B2GP-PLYP-D3(BJ)//ωB97X-D3(BJ) predicts that the electron-induced dipolar dissociation of gaseous TaClBr2 into Cl⁻ and TaBr2⁺ (remark: not checked against measurements; a ground state's spin is unsure) has a thermochemical onset at 0 K of 8.76 eV.
ωB97X-D3(BJ) predicts that gaseous HfCl2(OH)⁺ (singlet, cation of: dichloro(hydroxo)hafnium) has a vibrational zero-point energy of 0.425 eV, an ω_min (harmonic) of 83 cm⁻¹ and a highest harmonic frequency of 3882 cm⁻¹.